DFT results

With GGA-PBEsol, we obtain for BiSbOSe2 (Cmc21) (remark: doubtful: the cell and its end members may not have kept one structure) an alloy formation enthalpy from the Cmc21 parent compounds Bi2OSe2 and Sb2OSe2 of 13.93 meV atom⁻¹.
Calculations on BiSb3O2Se4 (Cm) with r²SCAN0+SOC (remark: doubtful: it includes the strain energy of another functional's geometry) yield an alloy formation enthalpy from the Cmc21 parent compounds Bi2OSe2 and Sb2OSe2 of 4.119 meV atom⁻¹.